boron oxide-I was studied in PBE0, where its ΔHf equals -2.5 eV/atom. In experiments on it, the formation enthalpy is -2.6398 eV/atom (hexagonal, 298 K).
Within DFT-r2SCAN, tetragonal Co₄Ni (I4/m, tetragonal) is found to have a V/N of 11 Å³/atom.
Within r2SCAN+rVV10, trigonal CuMgNiCoSe₄ (P3m1, trigonal) is found to have a ΔHf of -0.5 eV/atom.
monoclinic SrMgFe₄O₈ (P2₁, monoclinic) was studied in DFT-HSE06, where its calculated smallest direct band-gap energy Eg,dir equals 4.44 eV and its mass per unit volume equals 3.78 g/cc.
monoclinic Dy₂PdGeO₆ (P2₁/m, monoclinic) was studied in DFT-r2SCAN (remark: 4f levels left out), where its calculated electronic band gap equals 2.2 eV.
The (015) surface of Na3AgCd2Bi2O (Immm) was studied in DFT-r2SCAN, where its surface energy equals 0.4 J m-2.
tetragonal CoNiSi₄ (P4/mmm, tetragonal) was studied in DFT-r2SCAN, where its ΔHf equals -0.4 eV/atom.
orthorhombic MgThN₂ (Pnma, orthorhombic) was studied in DFT-r2SCAN, where its V/N equals 14 Å³/atom.
cubic FeIr (Pm3̄m, cubic) was studied in DFT-r2SCAN, where its ΔHf equals -0.2 eV/atom.
trigonal Er₂LuC₂ (P3m1, trigonal) was studied in DFT-r2SCAN, where its V/N equals 20 Å³/atom.
Within DFT-r2SCAN, ZrReB4 (Cmmm) is found to have a ΔHf of -0.6 eV/atom.
Within r2SCAN with spin-orbit coupling in second variation, NiAs-type iron monoantimonide is found to have a r2SCAN orbital moment on the atom with the largest magnetic moment of 0.095 μ_B.
orthorhombic Ca₂RhO₅ (Pnma, orthorhombic) was studied in DFT-r2SCAN, where its net magnetic moment μ equals 0.0 μB per atom.
monoclinic Nb₆Si (C2/m, monoclinic) was studied in DFT-r2SCAN, where its mass per unit volume equals 7.91 g/cc, its energy above the convex hull of competing phases equals 52 meV/atom, its cohesive energy equals 6.41 eV/atom and its electronic density of states at the Fermi level N(EF) equals 0.86 per eV per atom.
Within DFT-r2SCAN, tetragonal TaFeC (P4/mmm, tetragonal) is found to have a magnetization μ_0M (r2SCAN) of 0.00 T.
Within DFT-HSE06, monoclinic RbNaCrSe₂ (P2₁/m, monoclinic) is found to have a calculated electronic band gap of 2.7 eV.